CoPt3Cu2 (P3m1), -4.5% biaxial strain in the (11-20) plane; PET-OMat-S (machine-learned potential); energy relative to the unstrained cell: 61.00 meV/atom; mean in-plane stress, positive in tension: -15.17 GPa
MoNbHf$_{2}$N$_{4}$ (P$\bar{6}$m2), -0.5% biaxial strain in the (0001) plane; DFT-PBEsol; volume: 10.6 Å³/atom
Zn$_{2}$Cd$_{4}$S$_{3}$Se$_{3}$ (P$\bar{3}$m1); DFT-r2SCAN; volume: 20.3 Å³/atom
CsCl-type HgCa (Pm$\bar{3}$m); PBE+D3; bulk modulus: 39 GPa